DFT results

[r²SCAN] hexagonal La3CuSnS7 [P6_3], (10-10) surface plane: specific surface energy = 0.6 J m⁻²
[r²SCAN] tetragonal LuNi2Si2 [I4/mmm]: atomic volume = 14 Å³/atom
[VASP (PBEsol with hybrid band edges)] 500 °C-annealed ZnSe with a ZnS content of 10% and lithium doping of 10^15.2 cm⁻³ (growth conditions: 800 °C, anion share 1, 10^−1 bar hydrogen) (remark: hydrogen from H2 or its compound with the anion, whichever gives it the lower chemical potential): log10 of the solubility limit in cm⁻³ = 20.34, thermodynamic supersaturation = -1.18 eV
[r²SCAN] cubic PdIn2 [Fm-3m]: net magnetization = 0.0 μB per atom